Computed values

- GeSe, nanosheet, -1% biaxial strain in its plane: PBE EA 3.40 eV
- NiLiCsF₆ (F-43m): MACE-MPA-0 (machine-learned potential) average volume per atom 18.5 A^3/atom